Simulation summary

| Crystal | Space group | Case | Theory | Remark | Result |
|---|---|---|---|---|---|
| F-covered monoclinic HfO2(-111), 18.3 F atoms/nm² | - | reaction Hf* + 4 F* + Hacac(g) → Hf vacancy + HfF3(acac)(g) + HF(g) at a top Hf atom (originally bonded to already come out onto the surface, 6.3 Å from its site, and has 6 F), in a rebuilt form of the surface, 1.31 nm² cell | ωB97M-V//r²SCAN+rVV10 | r2SCAN+rVV10 missed its lab check on which materials etch; the surface has many rebuilt forms, and lower ones may exist; the surface is metastable, as it has a lower form | overall reaction energy per atom removed 2.57 eV |
| interstitial O2 in a-InGaZnO4 (cooling rate 3 K/ps) | - | at a site beside a void where it rests at charge 0 as a triplet O2 molecule, with O bonded to no metal, and O bonded to no metal | HISS | a learned potential made the glass; not checked against measurements, and a related check on crystals missed; one site in one model | transition level below conduction band (0/-2) 1.03 eV; transition level below conduction band (0/-1) 1.25 eV; transition level below conduction band (-1/-2) 0.82 eV |
| CF2 adsorption on isolated single-layer h-BN without a substrate | - | coverage 0.74 per nm², intact | r²SCAN+rVV10 | not checked against measurements | adsorption energy (negative if bound) -0.21 eV |
| cubic CoSi2 | Fm-3m, No. 225 | fluorite-type structure, under a constant hydrostatic tension of 2 GPa, in tension along [111], other stresses relaxed, stress and strain counted from the hydrostatic state | RPBE | not checked against measurements; in r2SCAN an instability sets in before the peak | ideal tensile strength (first peak of the true stress) 29.6 GPa; engineering tensile strain at the peak stress 32.5 % |
| C | Fd-3m | La on C's site, charge +1, no free-carrier scattering, 1e20 defects/cm³ | r²SCAN + T-matrix and Boltzmann transport | this method missed its lab check on dopants that give free carriers | mean phonon-defect scattering rate from the mass change alone (4 THz) 10 ns⁻¹; mean phonon-defect scattering rate from the mass change alone (6 THz) 290 ns⁻¹; mean phonon-defect scattering rate from the mass change alone (8 THz) 620 ns⁻¹; mean phonon-defect scattering rate from the mass change alone (12 THz) 91 ns⁻¹; mean phonon-defect scattering rate from the mass change alone (16 THz) 57 ns⁻¹; mean phonon-defect scattering rate from the mass change alone (24 THz) 76 ns⁻¹ |
| Sn(NMe2)4 adsorbed on bare Si(100), with buckled dimers (p(2×2)) | - | coverage 0.85 per nm², intact | rev-vdW-DF2//r²SCAN+rVV10 | the same calculation in r2SCAN+rVV10 missed its lab check; at best metastable, as a reacted form is lower in r2SCAN+rVV10 | adsorption energy (negative if bound) -1.89 eV |
| gas-phase reaction e + SbH2(SiH3) → SbH(SiH3) + H⁺ + 2e | - | - | ωB97M-V//ωB97X-D3(BJ) | not checked against measurements | thermochemical threshold energy at 0 K 16.21 eV |
| three-Ga-backed N dangling-bond trap near Si3N4 on polar-face GaN | - | 0.8 Å into the GaN from interface 2, the N face, (000-1), of GaN against Si3N4, total charge 0, reaction: N-H + H′2 → N-H′ + HH′ | HSE06 + transition-state theory with a kT/h prefactor | one path at one site in one model; an end point may not be fully relaxed; more than one step, with one saddle converged; not checked against measurements | log10 of the zero-point-corrected reverse rate per second (at 125 °C) 4.0; log10 of the zero-point-corrected reverse rate per second (at 400 °C) 7.8 |
| α-quartz SiO2 | P3221 | Al on Si's site next to F on O's site, charge -1, spin 1/2, about C1 symmetry, nucleus: O with 2 Si at 1.61 to 1.65 Å, 1.65 Å from the atom with the most spin | HSE06 | this charge is never the stable one | isotropic ¹⁷O hyperfine coupling a -83.1 MHz; axial ¹⁷O hyperfine coupling b (A∥ = a + 2b) -16.9 MHz; quadrupole coupling eQVzz/h of ¹⁷O -4.50 MHz; field-gradient asymmetry η 0.50; net spin on the atom (in its Voronoi cell) 0.107 electrons; net s spin on the atom (in its PAW sphere) 0.009 electrons |
| amorphous 5:1:6 indium-gallium-zinc oxide | - | 11 O atoms (those within 4 Å of the defect) at an O vacancy (charge +2; the missing O was bonded to 3 In and 1 Zn; nearest metals In at 2.4 Å, In at 2.5 Å, Zn at 2.7 Å, In at 2.9 Å and Zn at 3.1 Å) | r2SCAN | not checked against measurements; a learned potential made the glass; without the cell's charged background, about 0.2 eV higher per unit of positive charge | mean initial-state O 1s binding-energy shift (relative to the same atoms without the defect) 0.22 eV |
| single interstitial Na atom in a-Ta3N5 | - | charge +1, mean over cells | DD-PBE0 on r²SCAN geometries | not checked against measurements; a learned potential made the glass | barrier to migrate 10 Å from its lowest site 3.91 eV |
| zinc-blende Ge0.5Si0.5 | F-43m, No. 216 | Re_Si, ordered model, charge -1, no free-carrier scattering, 1e20 defects/cm³ | r²SCAN + T-matrix and Boltzmann transport | this method missed its lab check on dopants that give free carriers; the real, disordered material conducts heat much less well | mean phonon-defect scattering rate from the mass change alone (0.5 THz) 0.049 ns⁻¹; mean phonon-defect scattering rate from the mass change alone (1 THz) 1.1 ns⁻¹; mean phonon-defect scattering rate from the mass change alone (1.5 THz) 11 ns⁻¹; mean phonon-defect scattering rate from the mass change alone (2 THz) 150 ns⁻¹; mean phonon-defect scattering rate from the mass change alone (3 THz) 56 ns⁻¹; mean phonon-defect scattering rate from the mass change alone (4 THz) 37 ns⁻¹ |
| slab model of the monoclinic Hf0.5Zr0.5O2 (010) surface (P21/c, free-standing, 6 cation layers) | - | Hf and Zr in alternate planes, with 3 H2O taken up on each face per 27 Å² cell | PBEsol on r²SCAN+rVV10 geometries | the same calculation in r2SCAN+rVV10 missed its lab check | surface energy (mean of both faces, relative to the crystal and free H2O at 0 K) -0.62 J/m²; energy change from the bare film (per H2O taken up, negative if favorable) -1.115 eV |
| amorphous 3:1:1 indium-gallium-zinc oxide | - | Zn atom (bonded to 5 O at 1.98 to 2.11 Å), defect-free, quenched sample 2 | LAK on r²SCAN geometries | such values missed their lab check; a learned potential made the glass | quadrupole coupling C_Q of ⁶⁷Zn 17.0 MHz |
| (2×1)-reconstructed Ge(100) carrying one Cl on every dimer atom | - | etch step (*Ge)2(*GeCl)GeCl + Cl(g) → (*Ge)2GeCl2 + *GeCl• (Cl• breaking the Ge-Ge dimer bond), 1.28 nm² cell | r²SCAN+rVV10 | - | length of the new Ge-Cl bond in the product 2.19 Å |
| HfF4 (bulk) | C2/c | etch reaction HfF4(s) + 2 HCl(g) → HfF2Cl2(g) + 2 HF(g) | r²SCAN+rVV10 | - | overall reaction energy per atom removed 3.09 eV |
| reaction CuCl* → Cu* + Cl* on Al-terminated θ-CuAl2(001) precovered with 15.7 Al per nm² | - | 1.46 nm² cell | harmonic transition-state theory on rev-vdW-DF2 | this method missed its lab check on clean surfaces' barriers; the surface itself rearranges; an adsorbed state may be short-lived; it may split as it lands | log10 of the forward rate constant in s⁻¹ (200 °C) 11.9; log10 of the forward rate constant in s⁻¹ (300 °C) 12.0; log10 of the forward rate constant in s⁻¹ (400 °C) 12.1 |
| t-Hf0.5Zr0.5O2:La (P42/nmc) with 6.25% La on the cation sublattice and 1.56% charge-compensating V_O on the O sublattice | - | clamped to the polar phase's (111) plane at -2% biaxial strain, in its own lowest orientation, one quasi-random Hf15Zr15La2O63 cell | r2SCAN | not checked against measurements; the tetragonal cell is distorted, and is tetragonal only on average | calculated band gap (counting any defect levels) 4.52 eV |
| zircon-type HfSiO4 | - | Si_Hf-H_i complex, charge +1, C1 symmetry, local vibrational mode: the 3rd highest of 3, a bend or wag of H across its bond to O, in a phonon gap | HSE06 at r²SCAN's lattice | its lab check passed, but had no case like this | harmonic wavenumber 753 cm-1 |
| the reaction N2H4* → 2 NH2* on Ru(0001) precovered with 0.6 cymene per nm² | - | 1.59 nm² cell, cymene: p-cymene | harmonic transition-state theory on r²SCAN+rVV10//rev-vdW-DF2 | the same calculation in rev-vdW-DF2 missed its lab check on clean surfaces' barriers | log10 of the forward rate constant in s⁻¹ (200 °C) 9.6; log10 of the forward rate constant in s⁻¹ (300 °C) 10.2; log10 of the forward rate constant in s⁻¹ (400 °C) 10.7; log10 of the backward rate constant in s⁻¹ (300 °C, per site at unit coverages) -7.0 |
| orthorhombic MoPt2 | Immm, No. 71 | r2SCAN structure, axes a < b < c | r²SCAN + SOC | the lattice has imaginary phonons at 295 K in one or more functionals | ballistic conductance per area (across the (001) plane) 0.537 ×10¹⁵ S/m²; ballistic conductance per area (across the (100) plane) 1.18 ×10¹⁵ S/m²; ballistic conductance per area (across the (010) plane) 0.715 ×10¹⁵ S/m²; ballistic conductance per area (across the (110) plane) 1.04 ×10¹⁵ S/m²; ballistic conductance per area (across the (101) plane) 1.14 ×10¹⁵ S/m²; ballistic conductance per area (across the (011) plane) 0.683 ×10¹⁵ S/m² |
| Al-substituted 3C-SiC (F-43m, 1.56% of the C sublattice, dopant concentration 7.6×10²⁰ cm⁻³) | - | periodic array of neutral dopants, at the undoped r2SCAN lattice, no spin-orbit coupling | r2SCAN | not checked against measurements | share of the conduction band edge on Al 1.4 %; spin splitting of the conduction band edge (minority minus majority) 0.012 eV |
| cubic Ir | Fm-3m, No. 225 | freestanding 0.81-nm-diameter nanowire oriented along the [111] direction, 24 atoms per repeat, 300 K, current along the wire | PBEsol on rescaled r²SCAN geometries | not checked against measurements; functionals differ widely on its moments; the k-mesh may miscount a channel | ballistic conductance 3.67 G₀; ballistic conductance per cross-sectional area 0.559 ×10¹⁵ S/m²; ratio to the bulk's ballistic conductance per area 0.290; ratio to the bulk's conductivity (at the same constant relaxation time) 0.0478 |
| bare Mo(110) | - | inhibitor layer of acetic acid (bound by AcOH → C2H3O* + O* + ½ H2), 1.54 nm² cell | r²SCAN+rVV10 | this method missed its lab check on layers' densities and losses; the first product reacted further | reaction energy per added molecule (from 0 to 0.7 per nm²) -3.98 eV; reaction energy per added molecule (from 0.7 to 1.3 per nm²) -4.00 eV; reaction energy per added molecule (from 1.3 to 2 per nm²) -3.92 eV; reaction energy per added molecule (from 2 to 2.6 per nm²) -3.42 eV; reaction energy per added molecule (from 2.6 to 3.3 per nm²) -3.02 eV; reaction energy per added molecule (from 3.3 to 3.9 per nm²) -2.75 eV |